Calculated properties

| compound | symmetry | functional | result |
|---|---|---|---|
| CeNaCsCl$_{6}$ | P$\bar{3}$1c, No. 163 | r2SCAN + spin-orbit coupling | valence-band spin splitting 0.00 meV; linear-in-k valence-band spin-splitting parameter 0.00 eV Å; spin splitting Δ$_{CB}$ 0.00 meV; spin-splitting parameter α of the conduction band 0.00 eV Å |
| Ti$_{2}$La$_{2}$SiO$_{9}$ | C2/m, No. 12 | r2SCAN + spin-orbit coupling | valence-band spin splitting 0.00 meV; linear-in-k valence-band spin-splitting parameter 0.00 eV Å; spin splitting Δ$_{CB}$ 0.00 meV; spin-splitting parameter α of the conduction band 0.00 eV Å |
| ordered Cs$_{0.5}$Rb$_{0.125}$K$_{0.375}$Br | R$\bar{3}$m, No. 166 | r2SCAN + spin-orbit coupling | valence-band spin splitting 0.00 meV; linear-in-k valence-band spin-splitting parameter 0.00 eV Å; spin splitting Δ$_{CB}$ 0.00 meV; spin-splitting parameter α of the conduction band 0.00 eV Å |
| RbBiS2 | R3m | r2SCAN + spin-orbit coupling | valence-band spin splitting 14 meV; spin splitting Δ$_{CB}$ 0.00 meV |
| TaSr$_{2}$Na$_{3}$S$_{6}$ | C2/m, No. 12 | r2SCAN + spin-orbit coupling | valence-band spin splitting 0.00 meV; linear-in-k valence-band spin-splitting parameter 0.00 eV Å; spin splitting Δ$_{CB}$ 0.00 meV; spin-splitting parameter α of the conduction band 0.00 eV Å |
| C$_{8}$H$_{10}$BaN$_{4}$O$_{8}$ | P$\bar{1}$, No. 2 | r2SCAN + spin-orbit coupling | valence-band spin splitting 0.00 meV; linear-in-k valence-band spin-splitting parameter 0.00 eV Å; spin splitting Δ$_{CB}$ 0.00 meV; spin-splitting parameter α of the conduction band 0.00 eV Å |
| potassamide | P2$_{1}$/m, No. 11 | r2SCAN + spin-orbit coupling | valence-band spin splitting 0.00 meV; linear-in-k valence-band spin-splitting parameter 0.00 eV Å; spin splitting Δ$_{CB}$ 0.00 meV; spin-splitting parameter α of the conduction band 0.00 eV Å |
| BaSrLaBiO6 | Pc | r2SCAN + spin-orbit coupling | valence-band spin splitting 0.00 meV; linear-in-k valence-band spin-splitting parameter 0.08 eV Å; spin splitting Δ$_{CB}$ 0.00 meV; spin-splitting parameter α of the conduction band 0.06 eV Å |
| C$_{20}$H$_{12}$FeN$_{8}$Pt | P$\bar{1}$, No. 2 | r2SCAN + spin-orbit coupling | valence-band spin splitting 0.00 meV; linear-in-k valence-band spin-splitting parameter 0.00 eV Å; spin splitting Δ$_{CB}$ 0.00 meV; spin-splitting parameter α of the conduction band 0.00 eV Å |
| HgTl$_{4}$F$_{4}$ | I4/m, No. 87 | r2SCAN + spin-orbit coupling | valence-band spin splitting 0.00 meV; linear-in-k valence-band spin-splitting parameter 0.00 eV Å; spin splitting Δ$_{CB}$ 0.00 meV; spin-splitting parameter α of the conduction band 0.00 eV Å |
| C14H9ClN4O2 | P21 | r2SCAN + spin-orbit coupling | valence-band spin splitting 0.00 meV; spin splitting Δ$_{CB}$ 0.00 meV |
| CsF·2H2O | Pmc21 | r2SCAN + spin-orbit coupling | valence-band spin splitting 11 meV; linear-in-k valence-band spin-splitting parameter 0.06 eV Å; spin splitting Δ$_{CB}$ 0.00 meV |
| C$_{10}$H$_{10}$ClNO$_{3}$ | P2$_{1}$, No. 4 | r2SCAN + spin-orbit coupling | valence-band spin splitting 0.00 meV; spin splitting Δ$_{CB}$ 1 meV |
| U$_{3}$MgNa$_{4}$N$_{8}$ | R$\bar{3}$m, No. 166 | r2SCAN + spin-orbit coupling | valence-band spin splitting 0.00 meV; linear-in-k valence-band spin-splitting parameter 0.00 eV Å; spin splitting Δ$_{CB}$ 0.00 meV; spin-splitting parameter α of the conduction band 0.00 eV Å |
| RbCuSb$_{2}$Se$_{4}$·H$_{2}$O | Pnma, No. 62 | r2SCAN + spin-orbit coupling | valence-band spin splitting 0.00 meV; linear-in-k valence-band spin-splitting parameter 0.00 eV Å; spin splitting Δ$_{CB}$ 0.00 meV; spin-splitting parameter α of the conduction band 0.00 eV Å |
| InHg$_{7}$S$_{6}$Cl$_{5}$ | P$\bar{1}$, No. 2 | r2SCAN + spin-orbit coupling | valence-band spin splitting 0.00 meV; linear-in-k valence-band spin-splitting parameter 0.00 eV Å; spin splitting Δ$_{CB}$ 0.00 meV; spin-splitting parameter α of the conduction band 0.00 eV Å |
| barium diselenide | I4$_{1}$/amd, No. 141 | r2SCAN + spin-orbit coupling | valence-band spin splitting 0.00 meV; linear-in-k valence-band spin-splitting parameter 0.00 eV Å; spin splitting Δ$_{CB}$ 0.00 meV; spin-splitting parameter α of the conduction band 0.00 eV Å |
| CsNH$_{4}$O | C2/m, No. 12 | r2SCAN + spin-orbit coupling | valence-band spin splitting 0.00 meV; linear-in-k valence-band spin-splitting parameter 0.00 eV Å; spin splitting Δ$_{CB}$ 0.00 meV; spin-splitting parameter α of the conduction band 0.00 eV Å |
| Sr3Al2ZrO8 | P-3m1 | r2SCAN + spin-orbit coupling | valence-band spin splitting 0.00 meV; linear-in-k valence-band spin-splitting parameter 0.00 eV Å; spin splitting Δ$_{CB}$ 0.00 meV; spin-splitting parameter α of the conduction band 0.00 eV Å |
| HgH2SCl2 | Cmc21 | r2SCAN + spin-orbit coupling | valence-band spin splitting 0.00 meV; linear-in-k valence-band spin-splitting parameter 0.06 eV Å; spin splitting Δ$_{CB}$ 0.00 meV |
| SiO2 | Pmma | r2SCAN + spin-orbit coupling | valence-band spin splitting 0.00 meV; linear-in-k valence-band spin-splitting parameter 0.00 eV Å; spin splitting Δ$_{CB}$ 0.00 meV; spin-splitting parameter α of the conduction band 0.00 eV Å |
| MgLiFrTe$_{2}$ | I$\bar{4}$m2, No. 119 | r2SCAN + spin-orbit coupling | valence-band spin splitting 28 meV; spin splitting Δ$_{CB}$ 0.00 meV |
| C16H14CdN2O6 | C2/c | r2SCAN + spin-orbit coupling | valence-band spin splitting 0.00 meV; linear-in-k valence-band spin-splitting parameter 0.00 eV Å; spin splitting Δ$_{CB}$ 0.00 meV; spin-splitting parameter α of the conduction band 0.00 eV Å |
| SrScO$_{5}$As | C2/c, No. 15 | r2SCAN + spin-orbit coupling | valence-band spin splitting 0.00 meV; linear-in-k valence-band spin-splitting parameter 0.00 eV Å; spin splitting Δ$_{CB}$ 0.00 meV; spin-splitting parameter α of the conduction band 0.00 eV Å |
| ordered CsHg$_{0.5}$Zn$_{0.5}$F$_{3}$ | Fm$\bar{3}$m, No. 225 | r2SCAN + spin-orbit coupling | valence-band spin splitting 0.00 meV; linear-in-k valence-band spin-splitting parameter 0.00 eV Å; spin splitting Δ$_{CB}$ 0.00 meV; spin-splitting parameter α of the conduction band 0.00 eV Å |
| Bi$_{2}$InRb$_{3}$ | Ibam, No. 72 | r2SCAN + spin-orbit coupling | valence-band spin splitting 0.00 meV; linear-in-k valence-band spin-splitting parameter 0.00 eV Å; spin splitting Δ$_{CB}$ 0.00 meV; spin-splitting parameter α of the conduction band 0.00 eV Å |
| Hf$_{2}$ON$_{2}$ | C2/m, No. 12 | r2SCAN + spin-orbit coupling | valence-band spin splitting 0.00 meV; linear-in-k valence-band spin-splitting parameter 0.00 eV Å; spin splitting Δ$_{CB}$ 0.00 meV; spin-splitting parameter α of the conduction band 0.00 eV Å |
| beryllium monoxide | P4$_{2}$/mnm, No. 136 | r2SCAN + spin-orbit coupling | valence-band spin splitting 0.00 meV; linear-in-k valence-band spin-splitting parameter 0.00 eV Å; spin splitting Δ$_{CB}$ 0.00 meV; spin-splitting parameter α of the conduction band 0.00 eV Å |
| LiRbTeO$_{4}$ | I$\bar{4}$, No. 82 | r2SCAN + spin-orbit coupling | valence-band spin splitting 0.00 meV; spin splitting Δ$_{CB}$ 0.00 meV |
| C6H16N6O6 | P21/c | r2SCAN + spin-orbit coupling | valence-band spin splitting 0.00 meV; linear-in-k valence-band spin-splitting parameter 0.00 eV Å; spin splitting Δ$_{CB}$ 0.00 meV; spin-splitting parameter α of the conduction band 0.00 eV Å |
| ordered Ba$_{0.5}$Ca$_{0.5}$ZrO$_{3}$ | Cmmm, No. 65 | r2SCAN + spin-orbit coupling | valence-band spin splitting 0.00 meV; linear-in-k valence-band spin-splitting parameter 0.00 eV Å; spin splitting Δ$_{CB}$ 0.00 meV; spin-splitting parameter α of the conduction band 0.00 eV Å |
| SnBiLiCl$_{6}$ | P$\bar{3}$1c, No. 163 | r2SCAN + spin-orbit coupling | valence-band spin splitting 0.00 meV; linear-in-k valence-band spin-splitting parameter 0.00 eV Å; spin splitting Δ$_{CB}$ 0.00 meV; spin-splitting parameter α of the conduction band 0.00 eV Å |